Crystal, Space group, Case, Method, Result
trigonal MnRuAl3 intermetallic, P3m1, -, r²SCAN, volume 16 Å³ per atom
cubic As3B4Si, P-43m, -, r2SCAN+rVV10, volume 13 Å³ per atom
orthorhombic Al3Ga2P3Se3, Pmc2_1, -, "r2SCANh, of the electrons alone, at long wavelengths", birefringence 0.071; refractive index 2.596
monoclinic indium aluminum tin telluride In2Al2SnTe4, C2, temperature: 300, r2SCAN+rVV10, lattice thermal conductivity along c at 300 K by the Boltzmann equation in r2SCAN 3.82 W/(m K)
monoclinic potassium aluminum oxide K6AlO3, C2/m, "wavelength: 633, thickness: 10", r²SCAN, mean absorption of a small sphere in water from 400 to 700 nm 7.8 μm² per μm³; mean absorption of a small sphere in water from 700 to 1350 nm 56.0 μm² per μm³; mean ε2 of the transitions between bands from 800 to 2500 nm 5.5
Mg4P6ON12, I-43m, -, r²SCAN, volume 11 Å³ per atom
rhombohedral As2Ga2Ge, R3m, -, r2SCAN+rVV10, formation energy -0.3 eV per atom
tetragonal AgAlAuInTe4, I-4, -, HSE06+D3, magnetic moment 0.0 μB per atom